At the transition-state theory on r2SCAN+rVV10 level, the reaction C2F3O2* + H* → CHF3 + CO2* at a full inhibitor layer of CF3COOH (bound by CF3COOH + NH2* → C2O2F3* + NH3; 3.4 per nm²) on a-Si3N4 surface bearing 4.3 NH2 groups and 4.3 NH groups per nm² (simulation cell cross-section 1.16 nm²) (remark: this method missed its lab check on layers' densities and losses; its edge-sharing tetrahedra may be unusually reactive; one patch of a glass that a learned potential made; the slab has a lower form) shows a log10 of the rate constant of desorption of the gaseous product in s⁻¹ (250 °C) of 11.7.

At the transition-state theory on r2SCAN+rVV10 level, the reaction O-H* + Ru(EtCp)(dmpd) → O-Ru(EtCp)* + Hdmpd (Ru(EtCp)(dmpd) = (2,4-dimethylpentadienyl)(ethylcyclopentadienyl)ruthenium) at a full inhibitor layer of trimethoxy(propyl)silane (bound by Si(nPr)(OMe)3 + H* → SiC5H13O2* + CH4O; 2.8 per nm²), less one molecule per cell, on a-SiO2 with a surface OH coverage of 4.1 per nm² (at a gas pressure of 10 Pa, in a 1.45 nm² simulation cell) (remark: not checked against measurements; one patch of a glass that a learned potential made; the slab has a lower form; with estimated vibrations) shows a log10 of the rate constant of desorption of the gaseous product in s⁻¹ (250 °C) of 7.1 and a log10 of the reaction probability per collision (250 °C) of -12.7.